Q: What does DFT (r2SCAN) give for Rb₂V₅O₁₃ (I4mm)?
A: The maximum spin magnetic moment on a single atom is 0.870 Bohr magnetons.

Q: What does DFT-PBE give for Sn₂GeSiO₈ (Cmmm)?
A: The unit-cell parameter a is 6.428 angstrom, the b-axis length is 6.566 angstrom, the lattice parameter c is 6.071 angstrom, the theoretical density is 6.041 g/cm^3, the average nearest-neighbor distance ⟨dNN⟩ is 1.881 angstrom and the minimum first-shell coordination distance d_min of Sn is 2.044 angstrom.

Q: What does DFT-PBE give for ordered In₀.₅Ga₀.₅Se (P4/mmm)?
A: The V/N is 23.8 A^3/atom.

Task: estimate the PET-OMat-S (machine-learned potential) result for Hf₂CN (P4/mmm).
Answer: V/N 12.1 A^3/atom

Q: What does PET-OMat-S (machine-learned potential) give for MnS2 (Pnnm) (remark: not the ground state; doubtful: it includes the strain energy of another functional's geometry)?
A: The E − E_pyrite is -19.62 meV/atom.

Task: estimate the PET-OMat-S (machine-learned potential) result for Cs₂HfZrBr₆ (P3̄m1) (remark: without LO-TO splitting).
Answer: highest-frequency Γ mode without LO–TO splitting 192 cm-1

Task: estimate the r²SCAN+D3(BJ) result for AlBN₂ (Pmm2) (at 4.5 GPa).
Answer: maximum distance from B to its first-shell neighbors 1.541 angstrom and volume change -9.595 %

Q: What does DFT (r2SCAN) give for CHfSiO₆ (P1) (remark: doubtful: it includes the strain energy of another functional's geometry)?
A: The formation enthalpy is -2.57 eV per atom.

Task: estimate the WC result for Li2PbO2 (C2/c).
Answer: G_Hill 12.13 GPa, VRH-averaged elastic modulus E 33.15 GPa, isotropic Poisson ratio (VRH) 0.366, isotropic aggregate VP 3.164 km/s and transverse elastic wave velocity in the polycrystal 1.453 km/s

Task: estimate the vdW-DF-C09 result for an atomically thin sheet of PbBi₂Te₄.
Answer: calculated Eg (direct) 1.367 eV

Q: What does DFT (r2SCAN) give for B2 TiZn (started as Pmma)?
A: The B0 is 126 GPa.

Task: estimate the DFT-PBE result for SrMgH₄ (Cmc2₁) (at 6 GPa) (remark: without LO-TO splitting).
Answer: highest-frequency Γ mode without LO–TO splitting 1550 cm-1

Q: What does DFT-PBEsol give for α-GeTe (R3m) (-2.4% biaxial strain in the (10-10) plane, other dimensions held)?
A: The average in-plane normal stress (+ tensile, − compressive) is -3.161 GPa.

Q: What does DFT (LDA) give for Nb₂TiRuO₈ (P2/m) (remark: doubtful: it includes the strain energy of another functional's geometry)?
A: The formation enthalpy is -2.68 eV per atom.

Task: estimate the WC result for ordered Mg₀.₅Zn₀.₅O (Cm) (Cm order with 44% unlike pairs).
Answer: formation enthalpy -2.12 eV per atom

Q: What does DFT (LDA) give for Sr2InSbN4 (C2/m)?
A: The calculated Eg (direct) is 0.558 eV.